When a Se$_{O}$ center in α-quartz silicon(IV) oxide (space group P3$_{2}$21, No. 154) (charge +1, spin 1/2, about C1 symmetry, nucleus: O with 2 Si at 1.59 to 1.64 Å, 3.0 Å from the atom with the most spin) is calculated with PBEsol on HSE06 geometries, the ¹⁷O Fermi contact term is -0.68 MHz, the ¹⁷O dipolar hyperfine coupling T (A∥ = a$_{iso}$ + 2T) is -4.69 MHz, the ¹⁷O quadrupolar coupling constant C$_{Q}$ is -5.01 MHz and the ∫(ρ↑ − ρ↓) dV over the atom's Voronoi cell is 0.029 electrons.
When the etch step CF3I(g) → CF3 (on 1 O) + I (on 2 Zn) (CF3I breaking its C-I bond) on clean a-InGaZnO$_{4}$ surface (A$_{cell}$ = 1.16 nm²) is calculated with r²SCAN+rVV10 (remark: one patch of a glass that a learned potential made; charges from the smooth valence density), the q$_{Bader}$(TS) summed over the atoms from the gas is 0.04 e and the total QTAIM charge of the gas-derived atoms with the reaction products adsorbed is 0.11 e.
We ran PBEsol on HSE06 geometries on the (N$_{O}$ + H$_{i}$) complex in β-gallium sesquioxide (space group C2/m, No. 12) (charge +1, spin 1/2, on the O site with 3 Ga at a mean 1.87 Å, about C1 symmetry, nucleus: Ga with 5 O at 1.95 to 2.11 Å and 1 N at 1.96 Å, 1.96 Å from the atom with the most spin) (remark: this charge is never the stable one) and found that its ∫(ρ↑ − ρ↓) dV over the atom's Voronoi cell is -0.003 electrons.
When an In atom (bonded to 5 O; to 6 O without the defect; 2.82 Å from the defect) at interstitial H (charge +1; as a hydroxyl; nearest metals Zn at 2.5 Å, In at 2.7 Å, In at 2.8 Å, In at 3.2 Å and In at 3.2 Å) in amorphous oxide with a metal composition of In:Ga:Zn = 2:1:1 is calculated with LAK on r²SCAN geometries (remark: such values missed their lab check, which had only other elements; a learned potential made the glass; the sign means little, as η is near 1), the ¹¹⁵In NQCC (C_Q) is 254 MHz.
When a Si$_{Al}$ center in α-aluminum(III) oxide (space group R$\bar{3}$c, No. 167) (μ$_{i}$ = μ$_{i}$(pure element) for every species) is calculated with r²SCAN with HSE06 band edges (remark: not checked against measurements), the formation energy for E$_{F}$ in the middle of the band gap is 2.06 eV and the equilibrium charge state for a mid-gap Fermi level is 1 e.
When the reaction C5H13O2Si* + H2O → C5H14O2Si + OH* at a full inhibitor layer of trimethoxy(propyl)silane (bound by Si(nPr)(OMe)3 → SiC5H13O2* + CH2O* + ½ H2; 2.0 per nm²) on bare molybdenum(110) (in-plane cell area 1.54 nm²) is calculated with RPBE//r²SCAN+rVV10 (remark: r2SCAN+rVV10 missed its lab check on layers' densities and losses; the saddle may be that of another motion), the activation energy E$_{a}$ referenced to the adsorbed state is 0.39 eV, the transition-state level, with the zero of energy at the separated reactants is 0.80 eV and the largest step barrier relative to a minimum on the path is 1.59 eV.
We ran rev-vdW-DF2 on the Sc(N(CH$_{3}$)$_{2}$) adspecies on (111)-oriented Al$_{3}$Sc ending in a mixed Al/Sc layer and found that its adsorbate net charge from Bader charge analysis is 0.53 e, its ΔΦ$_{ads}$ at an area of 1.16 nm² per adsorbate is -1.10 eV and its upper end of the adsorbate's harmonic vibrational spectrum is 3003 cm⁻¹.
We ran PBEsol ΔSCF on r²SCAN+rVV10 geometries on a surface Ru atom (bonded to H, 6 Al and 4 Ru, and to Si of the adsorbate; 0.1 Å above the adsorbate-free surface's top heavy atom; one of 2 alike) beside reacted SiH3(NiPr2) (split into C6H15NSi (on Al and Ru) and 2 × H (on Ru)) on RuAl(110) (clean surface) (at a coverage of 1.00/nm²) (remark: its lab check passed, but had no case like this; its calibration, in a metal, may not carry over; other products may be lower) and found that its Ru 3d5/2 binding energy (referenced to the Fermi level, calibrated to one measured line) is 278.92 eV.